Calculated properties

DFT (r2SCAN) gives an In atom (bonded to 5 O; 3.92 Å from the defect) at an O vacancy (charge +2; the missing O was bonded to 2 Ga and 1 Zn; nearest metals Zn at 2.3 Å, Ga at 2.5 Å, Ga at 2.7 Å, In at 3.3 Å and Ga at 3.8 Å) in amorphous InGaZnO4 of low density (5.24 g/cm³) (remark: not checked against measurements; a learned potential made the glass; includes a lasting rearrangement of the glass; without the cell's charged background, about 0.2 eV higher per unit of positive charge; with the core hole its sign may differ) an In 1s binding energy shift without final-state effects, relative to the In average in the defect-free film of 0.15 eV and an initial-state In 1s core-level binding energy shift relative to the same atom in the defect-free structure of -0.19 eV.
DFT (r2SCAN) gives an In atom (bonded to 6 O and 1 H; to 7 O without the defect; 2.03 Å from the defect) at interstitial H (charge -1; as H on metal; nearest metals In at 1.9 Å, In at 2.0 Å, In at 2.8 Å, In at 2.8 Å and In at 3.3 Å) in amorphous In2O3 (remark: not checked against measurements; a learned potential made the glass; usually not the lowest form at this charge; without the cell's charged background, about 0.2 eV higher per unit of positive charge; with the core hole its sign may differ) an In 1s binding energy shift without final-state effects, relative to the In average in the defect-free film of 0.18 eV and an initial-state In 1s core-level binding energy shift relative to the same atom in the defect-free structure of -0.01 eV.
DFT (r2SCAN) gives an In atom (bonded to 5 O; to 6 O without the defect; 3.55 Å from the defect) at interstitial H (charge +1; as a hydroxyl; nearest metals In at 2.4 Å, In at 2.7 Å, In at 2.8 Å, In at 2.9 Å and In at 3.3 Å) in amorphous In-Zn oxide (In:Zn = 2:1) (remark: not checked against measurements; a learned potential made the glass; without the cell's charged background, about 0.2 eV higher per unit of positive charge; with the core hole its sign may differ) an In 1s binding energy shift without final-state effects, relative to the In average in the defect-free film of -0.05 eV and an initial-state In 1s core-level binding energy shift relative to the same atom in the defect-free structure of 0.12 eV.
DFT (r2SCAN) predicts that an In atom (bonded to 6 O; 2.93 Å from the defect) at interstitial H (charge -1; as a hydroxyl; nearest metals In at 2.7 Å, In at 2.7 Å, In at 2.7 Å, In at 2.8 Å and In at 2.9 Å) in amorphous In-Ga oxide (In:Ga = 3:1) (remark: not checked against measurements; a learned potential made the glass; it may ionize in a larger cell; metals trap two of the electrons, and in HSE06 such forms are almost never as stable as charge +1; without the cell's charged background, about 0.2 eV higher per unit of positive charge; with the core hole its sign may differ) has an In 1s binding energy shift without final-state effects, relative to the In average in the defect-free film of -0.47 eV and an initial-state In 1s core-level binding energy shift relative to the same atom in the defect-free structure of 0.02 eV.
DFT (r2SCAN) predicts that an In atom (bonded to 5 O; to 6 O without the defect; 2.43 Å from the defect) at an O vacancy holding two H (charge +2; as one H on metal and a hydroxyl; the missing O was bonded to 4 In; nearest metals In at 2.0 Å, In at 2.3 Å, In at 2.4 Å, In at 2.7 Å and In at 3.6 Å) in amorphous In-Ga-Zn oxide (In:Ga:Zn = 2:1:1) (remark: not checked against measurements; a learned potential made the glass; without the cell's charged background, about 0.2 eV higher per unit of positive charge; with the core hole its sign may differ) has an In 1s binding energy shift without final-state effects, relative to the In average in the defect-free film of 0.79 eV and an initial-state In 1s core-level binding energy shift relative to the same atom in the defect-free structure of 0.52 eV.
DFT (r2SCAN) predicts that an In atom (bonded to 6 O; 2.74 Å from the defect) at interstitial H (charge +1; as a hydroxyl; nearest metals Ga at 2.5 Å, Ga at 2.7 Å, In at 2.7 Å, In at 2.7 Å and Ga at 2.8 Å) in amorphous indium-gallium oxide (1:1 In:Ga) (remark: not checked against measurements; a learned potential made the glass; without the cell's charged background, about 0.2 eV higher per unit of positive charge; with the core hole its sign may differ) has an In 1s binding energy shift without final-state effects, relative to the In average in the defect-free film of -0.12 eV and an initial-state In 1s core-level binding energy shift relative to the same atom in the defect-free structure of 0.12 eV.
DFT (r2SCAN) predicts that an In atom (bonded to 5 O; 3.82 Å from the defect) at an O vacancy holding one H (charge +1; as H on metal; the missing O was bonded to 3 In; nearest metals In at 2.0 Å, In at 2.0 Å, In at 2.2 Å, Ga at 3.5 Å and Zn at 3.7 Å) in amorphous oxide with a metal composition of In:Ga:Zn = 3:1:2 (remark: not checked against measurements; a learned potential made the glass; without the cell's charged background, about 0.2 eV higher per unit of positive charge; with the core hole its sign may differ) has an In 1s binding energy shift without final-state effects, relative to the In average in the defect-free film of -0.21 eV and an initial-state In 1s core-level binding energy shift relative to the same atom in the defect-free structure of 0.09 eV.
DFT (r2SCAN) gives an In atom (neighbours O at 2.04, 2.07, 2.12, 2.15 and 2.18 Å; nearest metal In at 3.14 Å; 2.37 Å from the defect) at an O vacancy (charge +2; the missing O was bonded to 2 In and 1 Ga; nearest metals In at 2.4 Å, Ga at 2.6 Å, Ga at 2.8 Å, In at 3.0 Å and Ga at 3.2 Å) in amorphous oxide with a metal composition of In:Ga:Zn = 1:2:1 (remark: not checked against measurements; a learned potential made the glass; without the cell's charged background, about 0.2 eV higher per unit of positive charge; with the core hole its sign may differ) an In 1s binding energy shift without final-state effects, relative to the In average in the defect-free film of -0.07 eV and an initial-state In 1s core-level binding energy shift relative to the same atom in the defect-free structure of 0.39 eV.